| Compound | Symmetry | Case | Method | Vacuum work function [eV] | measured |
|---|---|---|---|---|---|
| ScHf2N3 (10-13) | P-3m1 | - | r²SCAN | 2.7 | - |
| TaMn3 | Fm-3m | (210) surface | r²SCAN | 3.9 | - |
| B2 TiCo (111) | Pm-3m | - | r²SCAN | 3.6 | - |
| Sc3PtCu2 (11-20) | P-3m1 | - | r²SCAN | 3.6 | - |
| Hf2Ti2N3 (31-1) | C2/m | - | r²SCAN | 3.0 | - |
| Tm2MgGe2 (211) | P4/mbm | - | r²SCAN | 3.7 | - |
| Sc2NiGa8 (113) | P4/mmm | spin-paired calculation | r²SCAN | 4.4 | - |
| Hf2Cd (107) | I4/mmm | - | r²SCAN | 3.9 | - |
| SrAg2Bi2 (102) | P4/nmm | - | PBEsol | 3.8 | - |
| FeCo5 | Cmmm | (151) surface | r²SCAN | 4.7 | - |
| TaIr8 (301) | I4/mmm | - | r²SCAN | 5.3 | - |
| YCo3Ni2 | P6/mmm | (11-21) surface | r²SCAN | 4.0 | - |
| BaInO3 (100) | Pm-3m | - | r²SCAN | 4.1 | - |
| BiPdTe | P213 | (210) surface | r²SCAN | 4.6 | - |
| Ba2Ag2Sn | C2/c | (201) surface | r2SCAN+rVV10 | 2.5 | - |
| YMg2In3 (110) | Pmmm | - | PBEsol | 3.8 | - |
| W5Ge3 (321) | I4/mcm | - | r²SCAN | 4.5 | - |
| ZrTaOs (101) | Imma | - | r²SCAN | 3.1 | - |
| BaAg | Pnma | (210) surface | r2SCAN+rVV10 | 2.5 | - |
| Li2Cu3 (100) | P-1 | - | r²SCAN | 3.1 | - |
| Zr4FeN2 (023) | Cmcm | - | r²SCAN | 3.6 | - |
| Ta4Ru | I4/m | (121) surface | r²SCAN | 4.6 | - |
| Na3HgBi (10-2) | P21/m | - | r2SCAN+rVV10 | 2.5 | - |
| AlB2-type ZrB2 (11-20) | - | - | r²SCAN | 4.0 | ZrB2 (P6/mmm): work function 3.67 eV (extrapolated to 0 K; increases linearly with temperature, thermionic emission) |